DFT results

We ran rev-vdW-DF2 on Pb3Sn3C4Ge2 in P3m1, trigonal (pressure: 3 GPa) and found that its volume change is -4.005 %.